Q: What does PBEsol give for L12 TaCo3 in Pm-3m (+3% biaxial strain in the (111) plane)?
A: The lattice constant a is 3.640 Å, the density is 12.33 g/cm³, the mean distance to the nearest neighbour is 2.534 Å, the shortest distance from Co to its first shell of neighbours is 2.534 Å, the longest distance from Co to its first shell of neighbours is 2.613 Å and the strain normal to the (111) plane is -1.677 %.
In the lab, unstrained TaCo3 (α cP4, Pm-3m) shows a = 3.61 Å. In the lab, unstrained TaCo3 (α, Cu3Au type, Pm-3m) shows a density of 12.25 g/cm³ (X-ray density, metastable phase, X-ray diffraction).

Q: What does PBEsol give for Ti2LaKO6 in No. 121 ((001) biaxial strain, ε = +3%)?
A: The lattice constant a is 5.627 Å, the lattice constant c is 7.688 Å, the density is 5.045 g/cm³, the mean distance to the nearest neighbour is 2.091 Å, the shortest distance from La to its first shell of neighbours is 2.528 Å and the longest distance from La to its first shell of neighbours is 3.008 Å.

Task: estimate the PBEsol result for AlGaIn2O6 in No. 146 (4 GPa).
Answer: lattice constant a 5.148 Å, lattice constant c 13.93 Å, density 6.581 g/cm³, mean distance to the nearest neighbour 1.950 Å, shortest distance from In to its first shell of neighbours 2.089 Å and longest distance from In to its first shell of neighbours 2.280 Å

Task: estimate the PBEsol result for CdZn2Mg3S3Se3 in No. 157 (-1.2% strain applied along the [0001] axis).
Answer: lattice constant a 7.055 Å, lattice constant c 6.477 Å, density 3.861 g/cm³, mean distance to the nearest neighbour 2.407 Å, shortest distance from Se to its first shell of neighbours 2.437 Å and longest distance from Se to its first shell of neighbours 2.621 Å

Task: estimate the PBE result for Zn5MgO6 in No. 156.
Answer: lattice constant a 3.291 Å, lattice constant c 15.83 Å, density 5.003 g/cm³, mean distance to the nearest neighbour 2.000 Å, shortest distance from O to its first shell of neighbours 1.985 Å and longest distance from O to its first shell of neighbours 2.015 Å

Task: estimate the PBE result for AgCo3Ti2 in No. 166.
Answer: lattice constant a 4.782 Å, lattice constant c 12.69 Å, density 7.543 g/cm³ and mean distance to the nearest neighbour 2.543 Å

Task: estimate the PBEsol result for InScY6N8 in No. 166 ((10-10) biaxial strain, ε = -3%).
Answer: lattice constant a 3.416 Å, lattice constant c 63.77 Å, density 6.384 g/cm³, mean distance to the nearest neighbour 2.326 Å, shortest distance from Y to its first shell of neighbours 2.328 Å and longest distance from Y to its first shell of neighbours 2.433 Å

Q: What does PBE+U give for V3AsO7 in No. 160?
A: The lattice constant a is 8.226 Å and the lattice constant c is 7.246 Å.

Task: estimate the PBEsol result for a 2D form of PtSSe.
Answer: lattice constant a 3.614 Å, mean distance to the nearest neighbour 2.428 Å, height between the outermost atoms 2.526 Å, shortest distance from Pt to its first shell of neighbours 2.405 Å and longest distance from Pt to its first shell of neighbours 2.475 Å

Task: estimate the r2SCAN result for SrPbTi2O6 in P4/mmm.
Answer: lattice constant a 3.925 Å, lattice constant c 7.858 Å, density 6.673 g/cm³, mean distance to the nearest neighbour 2.121 Å, shortest distance from Sr to its first shell of neighbours 2.751 Å and longest distance from Sr to its first shell of neighbours 2.776 Å

Task: estimate the PBEsol result for GaBP2 in No. 156 ((0001) biaxial strain, ε = +1%).
Answer: lattice constant a 3.523 Å, lattice constant c 5.896 Å, density 3.733 g/cm³, mean distance to the nearest neighbour 2.083 Å, shortest distance from P to its first shell of neighbours 1.976 Å and longest distance from P to its first shell of neighbours 2.337 Å

Q: What does PBE give for CoPdSi2 in No. 11 (+2.25% strain applied along the [100] axis)?
A: The lattice constant a is 5.533 Å, the lattice constant b is 3.225 Å, the lattice constant c is 6.011 Å, the density is 6.859 g/cm³, the mean distance to the nearest neighbour is 2.332 Å and the shortest distance from Si to its first shell of neighbours is 2.277 Å.